First-principles data

At the r2SCAN+rVV10 level, Br substituting for S (next to 3 V) in WVS4 in P-6m2 (25% Br) (remark: doubtful) shows a N(E) within ~0.4 eV of EF of 0.090 states/eV per atom. At the PET-MAD-S 1.6 (machine-learned potential) level, SrHfSbBi in R3m (remark: without LO-TO splitting) shows a highest Γ-point phonon frequency of 147 cm-1. At the DFT-PBEsol level, B11 TiAg in P4/nmm shows a N(E) within ~0.4 eV of EF of 0.558 states/eV per atom. According to revPBE, a neutral O vacancy (site 2 of 8) in ordered Hf₀.₇₅Zr₀.₂₅O₂ in P1 (24-atom cell, chemical potentials of the pure elements) (remark: doubtful: it includes the strain energy of another functional's geometry) has a formation enthalpy of 6.06 eV. At the HSE06@PBE level, the (100) surface of AlGa₂P₃ in Imm2 (7.7 Å thick) shows an EA of 3.96 eV. At the SevenNet-0 (machine-learned potential) level, AgSrSeF in P4/nmm shows an elastic constant C44 of 19.98 GPa and an isotropic Poisson ratio (VRH) of 0.328. According to DFT-PBEsol, a 2D sheet of ZrWSe₄ has an a-axis length of 3.420 Å, a lattice parameter b of 6.024 Å, an avg. NN distance rNN of 2.566 Å, a thickness excluding van der Waals radii of 3.488 Å and a mean Zr–neighbor distance (6 nearest neighbors) of 2.662 Å. At the PBE+D3(BJ) level, ordered In₀.₅Ga₀.₅Bi in P-4m2 (remark: doubtful: it includes the strain energy of another functional's geometry) shows an E_f of 0.02 eV atom⁻¹.